According to r2SCAN meta-GGA, SnSi2O6 in C2/c has a calculated band gap of 4.12 eV.
At the DFT (PBEsol) level, ordered Zr0.25Ti0.75 (21-30) in P63/mmc shows a surface energy of 2.05 J/m².
According to r²SCAN+rVV10, BiDySe3 in Pnma has a volume of 26.1 Å³ per atom.
According to r2SCAN meta-GGA, CdAg2GeTe2Se2 (100) in C2 has a surface energy of 0.22 J/m².
At the r2SCAN meta-GGA level, Ru19La5Sb12 in P-62m shows a density of 9.68 g/cm³, an energy above competing phases of 179 meV/atom, a cohesive energy of 5.05 eV/atom and a states at Fermi level of 0.70 per eV per atom.
According to r²SCAN+U ΔSCF, scaled to measurement, Ca2PI in R-3m has an estimated energy of Ce³⁺'s lowest 4f-5d absorption of 2.36 eV.
At the HSE06 hybrid DFT level, BeB2C2 in Pmmn shows a calculated band gap of 1.09 eV.
At the HSE06 hybrid DFT level, VMg2O3 in C2/m shows a net moment of 0.00 μB per atom.
According to r2SCAN meta-GGA, ordered Mg0.5Zn0.5SnAs2 in I-4 has a volume of 26.4 Å³ per atom.
At the DFT (PBEsol) level, 211 MAX phase AlNb2C shows a volume of 14.3 Å³ per atom.
According to r²SCAN+rVV10, HgCu2GeTe3Se in Cm has an energy of formation of -0.16 eV per atom.
According to a hydrogen-like model (on r²SCAN's band mass), Li at an interstitial site in ordered Ba0.5Sr0.5O in R-3m (remark: a hydrogen-like estimate) has a defect's donor level, below the conduction-band bottom of 0.01 eV and a defect's deepest level, from the nearer band edge of 0.01 eV.
At the r2SCAN meta-GGA level, CaBi2O5 in Pbca shows a net moment of 0.00 μB per atom.
According to r2SCAN meta-GGA, the (001) surface of ZrNbGa in I4/mmm has a work function of 3.25 eV.
At the r²SCAN+rVV10 level, Pb3(BO3)2 in R-3 shows a shear modulus of 17 GPa and a Young's modulus of 43 GPa.
According to r2SCAN meta-GGA, AlGa2Fe6 in P-3m1 has a net moment of 1.66 μB per atom.